Computed values

r2SCAN with HSE06 band edges gives a $\mathrm{H_{i}}$ center in F$_{2}$NaO$_{2}$V (space group P2$_{1}$, No. 4) (remark: further charges may be stable) an emission linewidth at 300 K for hole capture by the 0 charge state of 0.70 eV.

r2SCAN with HSE06 band edges gives a $\mathrm{Va_{Sr}}$ center in CaO$_{6}$Sr$_{2}$W (space group P2$_{1}$/c, No. 14) an emission linewidth at 300 K for electron capture by the -1 charge state of 0.79 eV.

r2SCAN+rVV10 with HSE06 band edges predicts that a $\mathrm{F_{Se}}$ center in GeK$_{4}$Se$_{4}$ (space group P$\bar{4}$3n, No. 218) (24i site at (0.1, 0.35, 0.61)) (remark: further charges may be stable) has an emission linewidth at 300 K for hole capture by the -1 charge state of 0.48 eV.

r2SCAN+rVV10 with HSE06 band edges gives a $\mathrm{Te_{Cd}}$ center in CdMgTe$_{2}$ (space group P3m1, No. 156) an emission linewidth at 300 K for hole capture by the -1 charge state of 0.51 eV.

r2SCAN with HSE06 band edges predicts that a $\mathrm{Va_{O}}$ center in Hf$_{2}$O$_{5}$Se$_{2}$Y$_{2}$ (space group I4/mmm, No. 139) (8g site at (0, 0.5, 0.1)) (remark: further charges may be stable) has an emission linewidth at 300 K for electron capture by the +1 charge state of 0.50 eV.

r2SCAN with HSE06 band edges predicts that a $\mathrm{Zr_{Bi}}$ center in alpha-Bi$_{2}$O$_{3}$ (4e site (0.46, 0.54, 0.72)) (remark: further charges may be stable) has an emission linewidth at 300 K for hole capture by the -1 charge state of 0.65 eV.

r2SCAN+rVV10 with HSE06 band edges predicts that a $\mathrm{Va_{Bi}}$ center in BiNSr$_{3}$ (space group Pm$\bar{3}$m, No. 221) (remark: further charges may be stable) has an emission linewidth at 300 K for electron capture by the +2 charge state of 0.30 eV.

r2SCAN with HSE06 band edges predicts that a $\mathrm{F_{Se}}$ center in MgSe$_{3}$Zn$_{2}$ (space group Cc, No. 9) (4a (0.37, 0.41, 0.12)) has an emission linewidth at 300 K for hole capture by the -1 charge state of 0.48 eV.